Q: What does r2SCAN with HSE06 band edges give for a substitutional erbium impurity at the vanadium site in vanadia (V2O5) (Cc, monoclinic) (4a position (0, 0.13, 0), optimal growth conditions for forming this defect)?
A: The E_form at the VBM (q = +4) is -1.65 eV and the E_form at the VBM (q = +3) is -0.83 eV.

Task: estimate the r2SCAN with HSE06 band edges result for a substitutional sulfur impurity at the oxygen site in palmierite-type tribarium phosphate (6c position, (x, y, z) = (0, 0, 0.33), growth chemical potentials minimizing the defect's E_form).
Answer: E_form at the VBM (q = +1) -0.48 eV and E_form at the VBM (q = 0) 0.77 eV

Task: estimate the r2SCAN with HSE06 band edges result for an oxygen-on-nitrogen antisite in Zn2GaO2N (Cmc2_1, orthorhombic) (in equilibrium with the host's decomposition products) (remark: further charges may be stable).
Answer: E_form at the VBM (q = +1) -2.38 eV and E_form at the VBM (q = 0) 0.23 eV

Q: What does r2SCAN with HSE06 band edges give for a substitutional aluminum impurity at the silicon site in akimotoite (magnesium metasilicate) (Δμ at the growth limit of lowest defect ΔHf) (remark: further charges may be stable)?
A: The E_form at the VBM (q = +1) is 2.30 eV.

Task: estimate the r2SCAN with HSE06 band edges result for a substitutional cobalt impurity at the yttrium site in yttrium(III) carbonate (Y2(CO3)3) (I2_13, cubic) (Δμ at the growth limit of lowest defect ΔHf) (remark: further charges may be stable).
Answer: E_form at the VBM (q = +3) -1.42 eV, E_form at the VBM (q = +2) -1.24 eV and E_form at the VBM (q = +1) -0.36 eV

Q: What does r2SCAN with HSE06 band edges give for Sr on Si's site in diamond cubic Si (Fd-3m) (in the growth that favours it most)?
A: The E_form at the VBM (q = 0) is 4.58 eV, the E_form at the VBM (q = -1) is 5.28 eV and the E_form at the VBM (q = -2) is 6.35 eV.

Task: estimate the r2SCAN+rVV10 with HSE06 band edges result for Mn on Sn's site in alpha-SnSe (Pnma) (in the growth that favours it most).
Answer: E_form at the VBM (q = 0) 0.97 eV

Q: What does r2SCAN+rVV10 with HSE06 band edges give for a substitutional carbon impurity at the oxygen site in V2O3(SeO3)2 (P2_1/c, monoclinic) (Wyck. 4e, frac. coords 0.06 0.54 0.84, defect's lowest-energy growth limit) (remark: further charges may be stable)?
A: The E_form at the VBM (q = +3) is 0.20 eV.